- Hf2Ag (space group I4/mmm): r2SCAN superconducting critical temperature Tc at μ* = 0.10 0.00 K, superconducting critical temperature Tc at μ* = 0.16 0.00 K
- Ba2FeNbO6 (space group P63/mmc), at 300 K: r²SCAN+U frequency at which the normalised accumulated lattice thermal conductivity for 100 nm crystallites reaches 50% 66 cm-1, frequency at which the normalised accumulated lattice thermal conductivity for 100 nm crystallites reaches 90% 238 cm-1
- monoclinic Na3P3O6N3H3·H2O (space group C2, #5): r2SCAN max. thickness-shear k² 1.1 %, maximum e31,f of a clamped film 0.11 C/m², highest figure of merit for piezoelectric energy harvesting 0.24 GPa
- hexagonal CuMg3PdY3Zn (space group P-6, #174): r2SCAN ρ (I ∥ a) at 300 K 53 uOhm cm, c-axis resistivity at 300 K 26 uOhm cm